First-principles data

tetragonal GeSc2Te4 (I-4m2) was studied in DFT-LDA, where its energy of formation equals -0.83 eV per atom.
monoclinic Ta2WMo2 (Cm) was studied in RPBE (remark: doubtful: it includes the strain energy of another functional's geometry), where its energy of formation equals -0.08 eV per atom.
monoclinic ScIn2Al2GaN6 (Cm) was studied in PET-OMat-S (machine-learned potential), where its energy of formation equals -0.78 eV per atom.
Within DFT (PBEsol), orthorhombic Cd3SeTe2 (Imm2) is found to have an energy of formation of -0.44 eV per atom.
A freestanding sheet of monoclinic PbSn2O3 (P2_1/m) (1 layer thick) was studied in DFT-LDA (remark: doubtful: it includes the strain energy of another functional's geometry), where its energy of formation equals -1.36 eV per atom.
monoclinic MoReS2Te2 (Cm) was studied in PBE+rVV10L (remark: doubtful: it includes the strain energy of another functional's geometry), where its energy of formation equals -0.34 eV per atom.
Within DFT-LDA, Zr3Si3N8 (R-3m) is found to have an energy of formation of -1.54 eV per atom.
monoclinic CdZnNb2O7 (C2) was studied in DFT (PBE), where its energy of formation equals -2.14 eV per atom.
Within PBE+D3(BJ), a freestanding sheet of monoclinic Cr2MoS6 (C2/m) (1 layer thick) is found to have an energy of formation of -0.63 eV per atom.
Within WC, hexagonal ordered FeGe0.5Si0.5 (P-6m2) (remark: doubtful: it includes the strain energy of another functional's geometry) is found to have an energy of formation of -0.30 eV per atom.
Within PET-OMAD-S (machine-learned potential), Cd2ZnSTe2 (Cm) is found to have an energy of formation of -0.47 eV per atom.
Within DFT (PBEsol), orthorhombic ZrTiNbN3 (Imm2) is found to have an energy of formation of -1.66 eV per atom.
Within PBE+D3(BJ), tetragonal ordered GaSb0.5As0.5 (P4mm) is found to have an energy of formation of 0.00 eV per atom.
Within DFT-LDA, SnCdTe2 (R-3m) is found to have an energy of formation of -0.25 eV per atom.
Within r2SCAN meta-GGA, a freestanding sheet of orthorhombic boron arsenide (Fmm2) (1 layer thick) (remark: doubtful: it includes the strain energy of another functional's geometry) is found to have an energy of formation of 0.32 eV per atom.
In4AsP3 (P-43m) was studied in r2SCAN meta-GGA, where its energy of formation equals -0.38 eV per atom.
Within r2SCAN meta-GGA, monoclinic Li6Hf2O7 (C2/c) (remark: doubtful: it includes the strain energy of another functional's geometry) is found to have an energy of formation of -2.89 eV per atom.
Within MACE-MPA-0 (machine-learned potential), TlAs (F-43m) is found to have an energy of formation of 0.13 eV per atom.
trigonal CaLa3Sn2 (P-3m1) was studied in PET-MAD-S 1.6 (machine-learned potential), where its energy of formation equals -0.71 eV per atom.
monoclinic HfNbN2 (C2/m) was studied in r2SCAN meta-GGA (remark: doubtful: it includes the strain energy of another functional's geometry), where its energy of formation equals -1.56 eV per atom.
A sheet of BiSbSe3 was studied in DFT (PBE), where its energy of formation equals -0.32 eV per atom.
tetragonal ordered Ba0.5Sr0.25Ca0.25TiO3 (I4/mmm) was studied in MACE-MPA-0 (machine-learned potential), where its energy of formation equals -3.24 eV per atom.
tetragonal TaMoN (P4/nmm) was studied in DFT (PBE), where its energy of formation equals -0.77 eV per atom.
Within RPBE, orthorhombic PbCd4Se5 (Imm2) (remark: doubtful: it includes the strain energy of another functional's geometry) is found to have an energy of formation of -0.51 eV per atom.